Computed values

PBEsol predicts that BiS2 in C2/m (-1.6% uniaxial strain along [100]) has an electron effective mass of 0.34 m_e.
PBEsol predicts that SnAl$_2$Ga$_2$O$_8$ in C2/m (+2% biaxial strain in the (100) plane, other dimensions held) has an electron effective mass of 0.30 m_e.
GFN1-xTB (tight binding) predicts that SnSi$_5$C$_6$ in P3m1 has an electron effective mass of 0.83 m_e.
rev-vdW-DF2 gives an atomically thin sheet of GeSe (remark: doubtful) an electron effective mass of 0.20 m_e.
rSCAN predicts that SnVO$_4$ in Pnc2 (remark: doubtful: the gap is so narrow that the bands may be inverted) has an electron effective mass of 1.33 m_e.
GFN1-xTB (tight binding) predicts that GeSi11 in Cm (+3.6% biaxial strain in the (001) plane, other dimensions held) has an electron effective mass of 0.39 m_e.
rSCAN gives AlGaAsSb in P3m1 an electron effective mass of 0.15 m_e.
PBEsol gives an atomically thin sheet of TiHf$_3$S$_8$ (on the lattice of Hf3TiSe8) an electron effective mass of 0.60 m_e.
PBE+D3(BJ) gives GaAuBr$_4$ in C2/m (on the lattice of AuInBr4) an electron effective mass of 0.39 m_e.
TASK gives cubic SnCsBr$_3$ an electron effective mass of 0.17 m_e.
PBE+U gives GaYO$_3$ in R3c an electron effective mass of 0.44 m_e.
PW91 gives Au$_2$CaO$_4$ in I4$_1$/a an electron effective mass of 2.25 m_e.
PBE gives AlGaIn2O6 in R3, rhombohedral (cell parameters taken from Sc2GaAlO6) an electron effective mass of 0.23 m_e.
LDA gives In$_2$S$_3$ in I4$_1$/amd (-1.5% biaxial strain in the (001) plane, other dimensions held) an electron effective mass of 0.16 m_e.
r2SCAN+D3(BJ)-ATM predicts that ZrSiC2 in P3m1 (+1.6% biaxial strain in the (0001) plane, other dimensions held) has an electron effective mass of 0.78 m_e.
r2SCAN predicts that NbTaLi$_2$O$_6$ in Fm$\bar{3}$m (at 5 GPa) (remark: doubtful) has an electron effective mass of 0.42 m_e.
PBEsol predicts that Al$_2$B$_3$N$_5$ in R3m has an electron effective mass of 0.44 m_e.
PBE+D3(BJ) gives Ge$_3$Si$_3$N$_8$ in Cc (+3% biaxial strain in the (001) plane) an electron effective mass of 0.38 m_e.
r2SCAN predicts that InSc$_4$YN$_6$ in C2/m (remark: doubtful) has an electron effective mass of 0.40 m_e.
PBEsol predicts that TiCe$_2$O$_6$ in P$\bar{3}$m1 (remark: doubtful) has an electron effective mass of 4.32 m_e.
PBEsol gives HfK$_2$F$_6$ in C2/c (+1% biaxial strain in the (001) plane) (remark: doubtful) an electron effective mass of 2.21 m_e.
GFN1-xTB (tight binding) predicts that Mo$_3$WS$_8$ in Pmm2 (+1% biaxial strain in the (010) plane) (remark: doubtful: it relaxed to a cell whose proportions differ from the given one's by over 8%) has an electron effective mass of 0.80 m_e.
Experiment gives SiC (α, wurtzite, P63mc) an electron mass of 0.6 m_e. PBE gives 8H-SiC in P63mc an electron effective mass of 0.38 m_e.
RPBE predicts that AlIn$_7$P$_6$As$_2$ in Pm has an electron effective mass of 0.07 m_e.
Experimentally, unstrained HgTe (phase not stated) has an electron mass of 0.03 m_e (weighted average over directions). PBEsol gives HgTe in P3$_2$21 (+2% biaxial strain in the (0001) plane, other dimensions held) an electron effective mass of 0.41 m_e.
r2SCAN predicts that AlNO$_4$ in P3$_1$21 (+4.5% shear strain between [0001] and [1-100]) has an electron effective mass of 0.58 m_e.
PBEsol gives Li$_2$SbBiO$_6$ in R3 an electron effective mass of 0.45 m_e.
r2SCAN predicts that Mg3 S1 Se1 Te1 in P3m1, no. 156 has an electron effective mass of 0.25 m_e.
PBE gives Sn$_3$PO$_4$F$_3$ in R3 (+1.6% uniaxial strain along [1-100], other dimensions held) (remark: doubtful) an electron effective mass of 0.84 m_e.
r2SCAN+rVV10 gives GaBN$_2$ in Pmm2 an electron effective mass of 0.46 m_e.
PBEsol gives Ba$_2$TeO$_5$ in C2/c an electron effective mass of 0.50 m_e.
PBE+U gives Zn$_2$SSe in P3m1 (+1% biaxial strain in the (0001) plane, other dimensions held) an electron effective mass of 0.15 m_e.